First-principles data

Q: What does HSE06 hybrid DFT give for IrPt$_3$Cu$_2$Al$_3$ (No. 25)?
A: The computed bandgap is 0.0 eV.

Task: estimate the AM05 result for ordered TaSi$_{0.5}$Ge$_{1.5}$ (No. 5).
Answer: computed bandgap 0.0 eV
Measurements on TaSi0.5Ge1.5 (alloy) find a band gap of 0 eV (metallic, no gap).

Q: What does LDA (VWN) give for V3Ru4Zn (R-3m)?
A: The computed bandgap is 0.0 eV.

Q: What does r2SCAN meta-GGA give for In$_6$GaN$_7$ (No. 146) (-1.2% uniaxial strain along [1-100]) (remark: doubtful: the gap is so narrow that the bands may be crossed or inverted)?
A: The computed bandgap is 0.1 eV.